Calculated properties

At the r2SCAN+rVV10 level, triclinic Tl2GeS3 in P-1 shows a me* at 14° from [01−1] of 0.30 m₀, a me* at 2° from [1−1−1] of 0.68 m₀ and an electron effective mass along a direction 9° from [100] of 0.91 m₀.

According to r2SCAN+U+rVV10, monoclinic VTiKCl6 in C2/c has an electron effective mass at 10° from the normal to the bc plane of 20 m₀.

At the DFT (r2SCAN) level, triclinic Al2MgSi6O16 in P1 shows an electron effective mass along a direction 12° from [100] of 0.52 m₀, a me* at 19° from [011] of 0.54 m₀ and a me* at 19° from [01−1] of 0.56 m₀.

According to r2SCAN+U+rVV10, orthorhombic NH4MnPO4·H2O in Pnma has an electron effective mass along b of 0.46 m₀, an electron mass parallel to the a-axis of 0.48 m₀ and an electron effective mass along the c axis of 0.49 m₀.